Compound; Space group; Functional; Remark; Enthalpy of mixing ΔH_mix from the R-3c end members YAlO3 and YGaO3 [meV/atom]
Y2AlGaO6; R-3; SevenNet-0 (machine-learned potential); doubtful: the cell and its end members may not have kept one structure; 1.982